{"compound": "SnHg₃Hf₄O₁₂", "space_group": "Im3̄", "method": "GGA-PBEsol", "mass per unit volume [g/cc]": 10.46, "average nearest-neighbor distance ⟨dNN⟩ [Å]": 2.148, "lattice constant a [Å]": 8.024, "mean distance between the mercury site and the 4 closest atoms [Å]": 2.304}
{"compound": "MnFeBO₄", "space_group": "Pnma", "method": "PBE+U", "heat of formation [eV atom⁻¹]": -2.2}
{"compound": "Sc₄In₃N₇", "space_group": "Cm", "method": "PET-OMat-S (machine-learned potential)", "remark": "without LO-TO splitting", "highest phonon wavenumber at q = 0 (without LO–TO splitting) [cm^-1]": 562}
{"compound": "Pb₃Mg₃S₂Se₄", "space_group": "P4mm", "method": "GGA-PBE", "cell volume per atom [Å³/atom]": 25}
{"compound": "CdCl₂", "system": "nanosheet, -0.8% biaxial strain in its plane", "method": "GGA-PBE", "electron affinity χ [eV]": 4.2}
{"compound": "V₆BiN₂", "space_group": "P312", "method": "DFT-LDA", "cell volume per atom [Å³/atom]": 13}
{"compound": "SrPd₂Ge₂", "space_group": "I4/mmm", "method": "GGA-PBEsol", "electronic density of states near the Fermi level (within about 0.2 eV) [states/eV per atom]": 0.548}
{"compound": "FeO", "space_group": "I4̄m2", "system": "at 1.5 GPa", "method": "DFT-LDA", "magnetization M [μB/atom]": 0.0}
{"compound": "NbPI", "space_group": "P6̄m2", "system": "+1% biaxial strain in the (0001) plane", "method": "DFT-LDA", "calculated band gap [eV]": 0.0}
{"compound": "HfSi₂Ge₃", "space_group": "P3m1", "method": "GGA-PBE", "calculated direct band gap [eV]": 0.410}
{"compound": "Cd4Hg4Te7Se", "space_group": "P3m1", "method": "GGA-PBEsol", "cell volume per atom [Å³/atom]": 34}
{"compound": "ordered Mg₀.₂₅Cd₀.₂₅Zn₀.₅O", "space_group": "Pm", "system": "+1% uniaxial strain along [001]", "method": "PBE+D3", "mh* (harmonic average over directions) [mₑ]": 0.535}